First-principles data

r2SCAN meta-GGA predicts that an O atom (bonded to 1 In, 1 Ga and 2 Zn at 1.83 to 2.49 Å) in low-density amorphous InGaZnO4 (5.53 g/cm³) (defect-free, quenched sample 6) (remark: such values missed their lab check; a learned potential made the glass) has a quadrupole coupling C_Q of ¹⁷O of 4.08 MHz and a field-gradient asymmetry η of 0.83.